First-principles data

PBEsol+D3(BJ) run on orthorhombic GaAlSe3 (Cmc21, No. 36) (remark: doubtful: it includes the strain energy of another functional's geometry) finished: E_form = -0.71 eV per atom
r2SCAN+rVV10 run on monoclinic VPdTe4 (Cm, No. 8) finished: E_form = -0.35 eV per atom
LAK run on Pb2CdSnS4 (P4mm) (remark: doubtful: it includes the strain energy of another functional's geometry) finished: E_form = -0.66 eV per atom
SCAN run on SrSnS3 (Pm-3m) (remark: doubtful: it includes the strain energy of another functional's geometry) finished: E_form = -0.99 eV per atom
PET-OMat-S (machine-learned potential) run on Zr3FeSe6 (R-3) finished: E_form = -1.15 eV per atom
DFT (LDA) run on orthorhombic Zr2MnCu (Immm, No. 71) (remark: doubtful: it includes the strain energy of another functional's geometry) finished: E_form = -0.09 eV per atom
rVV10 run on orthorhombic PbSnSeTe (Amm2, No. 38) finished: E_form = -0.40 eV per atom
DFT-PBEsol run on monoclinic La2OsRu2Ni (C2/m, No. 12) finished: E_form = -0.18 eV per atom
SevenNet-l3i5 (machine-learned potential) run on rhombohedral Na2BrI (R-3m, No. 166) finished: E_form = -1.50 eV per atom
MACE-MPA-0 (machine-learned potential) run on monoclinic Ce2NiGe (P21/m, No. 11) finished: E_form = -0.53 eV per atom
DFT-r2SCAN run on WPt5 (Amm2) finished: E_form = -0.14 eV per atom
PET-OMAD-S (machine-learned potential) run on orthorhombic Hg6S2SeTe3 (Pmmm, No. 47) finished: E_form = -0.03 eV per atom
PET-MAD-S 1.6 (machine-learned potential) run on orthorhombic CsKAs3 (Fmmm, No. 69) finished: E_form = -0.57 eV per atom
DFT-HSE06 run on orthorhombic WCrPt6 (Pmm2, No. 25) (remark: doubtful: it includes the strain energy of another functional's geometry) finished: E_form = -0.32 eV per atom
DFT-PBEsol run on monoclinic FeCoPtNi (P2/m, No. 10) finished: E_form = -0.06 eV per atom
PET-OMat-S (machine-learned potential) run on cubic Pd7Ge (Fm-3m, No. 225) finished: E_form = -0.21 eV per atom
DFT-HSE06 run on tetragonal In3Ga2Bi5 (P4/mmm, No. 123) (remark: doubtful: it includes the strain energy of another functional's geometry) finished: E_form = 0.09 eV per atom
DFT-HSE06 run on orthorhombic ZnNi5 (Cmmm, No. 65) (remark: doubtful: it includes the strain energy of another functional's geometry) finished: E_form = -0.09 eV per atom
DFT (LDA) run on tetragonal VNi5Cu2 (I4/mmm, No. 139) (remark: doubtful: it includes the strain energy of another functional's geometry) finished: E_form = -0.13 eV per atom
RPA@r2SCAN run on monoclinic Ta2Ge3 (C2/m, No. 12) finished: E_form = -0.11 eV per atom
DFT-PBEsol run on AgAlSe2 (I4/mcm) finished: E_form = -0.43 eV per atom
DFT-r2SCAN run on tetragonal Mg4Mo2N (I4/mmm, No. 139) finished: E_form = 0.35 eV per atom
DFT-PBEsol run on monoclinic ZrNb4N5 (C2/m, No. 12) finished: E_form = -1.37 eV per atom
SevenNet-l3i5 (machine-learned potential) run on cubic MnCo15 (Pm-3m, No. 221) finished: E_form = 0.07 eV per atom
DFT-HSE06 run on orthorhombic Pt6Co5Si (Cmmm, No. 65) (remark: doubtful: it includes the strain energy of another functional's geometry) finished: E_form = -0.55 eV per atom
GAM run on tetragonal Ba2RuMgN (P4/mmm, No. 123) finished: E_form = 0.10 eV per atom
r2SCAN+rVV10 run on monoclinic Ba4PtNi (C2/m, No. 12) finished: E_form = -0.27 eV per atom
MS-PBEl run on tetragonal Fe2InS2 (I4/mmm, No. 139) finished: E_form = -0.13 eV per atom
DFT-r2SCAN run on cubic WIrNi4 (F-43m, No. 216) finished: E_form = -0.07 eV per atom
DFT-PBEsol run on orthorhombic Ni2AgRu4 (Imm2, No. 44) finished: E_form = 0.20 eV per atom
RPA@r2SCAN run on tetragonal calcium peroxide (I41/amd, No. 141) finished: E_form = -1.32 eV per atom [measured: CaO2 (I4/mmm): formation enthalpy = -659.4 kJ/mol, or -2.278 eV/atom (298 K)]
DFT-r2SCAN run on tetragonal MnNiAl2 (P4/mmm, No. 123) finished: E_form = -0.50 eV per atom